Simulation summary

crystal; symmetry; theory; remark; E_mix (ref. V2MnRu3 and V2MnIr3, both P4/mmm) [meV per atom]
V2MnIr2Ru; I4mm; WC; doubtful: it includes the strain energy of another functional's geometry; -3.720